Simulation summary

Pb3O4 (space group Pbam), Gd substituting for Pb (site 1 of 2), 1 in 12
functional: DFT (PBEsol)
lattice parameter along the a axis: 6.630 Å
lattice constant b: 10.06 Å
lattice parameter c: 3.471 Å
doped-site bond distance d$_{avg}$, averaged over the 6 nearest neighbours: 2.307 Å
volumetric strain based on volume per atom: -0.496 %